Q: What does r2SCAN+rVV10 give for rhombohedral Ta<sub>4</sub>C<sub>3</sub>O<sub>2</sub> (R-3m)?
A: The crystallographic density D<sub>x</sub> is 12.89 g/cm3, the decomposition energy ΔE<sub>d</sub> (compound minus competing phases) is 108 meV per atom, the atomization energy per atom is 8.28 eV per atom and the N(E<sub>F</sub>) is 0.31 per eV per atom.

Task: estimate the HSEsol result for cubic rubidium copper rhodium bromide (Rb<sub>2</sub>CuRhBr<sub>6</sub>) (Fm-3m).
Answer: atomic volume 26.7 Å³/atom

Q: What does r²SCAN give for Rb2TaSbO6 (Fm-3m)?
A: The crystallographic density D<sub>x</sub> is 7.27 g/cm3, the decomposition energy ΔE<sub>d</sub> (compound minus competing phases) is 58 meV per atom and the atomization energy per atom is 5.14 eV per atom.

Task: estimate the GGA-PBE result for cubic YTaOs<sub>4</sub> intermetallic (F-43m).
Answer: crystallographic density D<sub>x</sub> 16.72 g/cm3, decomposition energy ΔE<sub>d</sub> (compound minus competing phases) 173 meV per atom, atomization energy per atom 7.73 eV per atom and N(E<sub>F</sub>) 0.73 per eV per atom

Task: estimate the the free ion's multiplets result for Rb2Eu2OTe2 (I4/mmm).
Answer: effective magnetic moment of the free f ion at room temperature 7.9 Bohr magnetons

Q: What does r2SCAN+rVV10 give for tetragonal vanadium manganese nickel antimonide (VMnNi<sub>2</sub>Sb<sub>2</sub>) (P-4m2)?
A: The formation energy from the elements is -0.32 eV per atom.

Q: What does HSE give for orthorhombic rubidium tin tantalum oxide (Rb<sub>2</sub>SnTa<sub>2</sub>O<sub>7</sub>) (Fmm2)?
A: The theoretical E<sub>g</sub> (direct) is 4.21 eV.

Q: What does r2SCAN+U give for orthorhombic lithium iron vanadium oxide (LiFeVO<sub>4</sub>) (Cmcm)?
A: The net magnetization is 0.00 Bohr magnetons per atom.

Q: What does r²SCAN give for tetragonal gadolinium protactinium nitride (GdPa<sub>4</sub>N<sub>5</sub>) (P4/nmm)?
A: The crystallographic density D<sub>x</sub> is 12.67 g/cm3, the decomposition energy ΔE<sub>d</sub> (compound minus competing phases) is 12 meV per atom, the atomization energy per atom is 7.12 eV per atom and the N(E<sub>F</sub>) is 0.59 per eV per atom.

Q: What does GGA-PBE give for Th3N4 (R-3m)?
A: The crystallographic density D<sub>x</sub> is 10.47 g/cm3 and the atomization energy per atom is 7.30 eV per atom.
As measured, Th3N4 (R-3m) has a density of 10400 kg/m³ (hexagonal).

Q: What does r2SCAN+rVV10 give for orthorhombic scandium oxyiodide (Pmmn)?
A: The formation energy from the elements is -2.81 eV per atom.

Task: estimate the r²SCAN result for glaserite-type thallium molybdate.
Answer: net magnetization 0.00 Bohr magnetons per atom

Task: estimate the PBEsol, quasi-harmonic to first order result for tetragonal Ac<sub>2</sub>Ti<sub>2</sub>As<sub>2</sub>O<sub>3</sub> (I4/mmm).
Answer: average linear thermal expansion coefficient at room temperature (PBEsol) 8.3 ppm/°C, mean linear CTE (300–1000 K, PBEsol) 9.0 ppm/°C and thermodynamic Gruneisen parameter γ<sub>th</sub> from PBEsol at room temperature 1.08

Q: What does r2SCAN+rVV10 give for TaO2Cl2 (Cmmm)?
A: The theoretical band gap is 1.03 eV.

Task: estimate the r2SCAN+rVV10 result for BaThZn4Si4 (P4/mmm).
Answer: net magnetization 0.00 Bohr magnetons per atom

Task: estimate the r²SCAN result for rhombohedral ordered K<sub>0.75</sub>Li<sub>0.25</sub>SbO<sub>3</sub> (R3).
Answer: atomic volume 15.3 Å³/atom

Q: What does r²SCAN give for rhombohedral NaMn(CN)<sub>3</sub> (R-3) (remark: the magnetic order is undecided)?
A: The net magnetization is 0.00 Bohr magnetons per atom.

Q: What does GGA-PBE give for orthorhombic chromium manganese cobalt carbide (Cr<sub>4</sub>MnCoC<sub>2</sub>) (Pmn2<sub>1</sub>)?
A: The net magnetization is 0.00 Bohr magnetons per atom.

Q: What does GGA-PBE give for ScV2B6 (P6/mmm)?
A: The atomic volume is 8.5 Å³/atom.

Task: estimate the r²SCAN result for V6PtSi (Pm-3).
Answer: crystallographic density D<sub>x</sub> 8.28 g/cm3, decomposition energy ΔE<sub>d</sub> (compound minus competing phases) 16 meV per atom, atomization energy per atom 5.28 eV per atom and N(E<sub>F</sub>) 1.41 per eV per atom

Q: What does GGA-PBE give for tetragonal manganese cobalt platinum arsenide (Mn<sub>5</sub>Co<sub>2</sub>PtAs<sub>2</sub>) (P4<sub>2</sub>/mmc)?
A: The μ_0M (PBE) is 0.00 T.

Q: What does r2SCAN+U give for CsMnF4 (P3)?
A: The formation energy from the elements is -2.94 eV per atom.

Q: What does r²SCAN give for YbNiAl2 (Cmcm) (remark: the magnetic order is undecided)?
A: The net magnetization is 0.00 Bohr magnetons per atom.

Task: estimate the r2SCANh result for tetragonal CuAl<sub>2</sub>PN<sub>4</sub> (I-42m).
Answer: net magnetization 0.00 Bohr magnetons per atom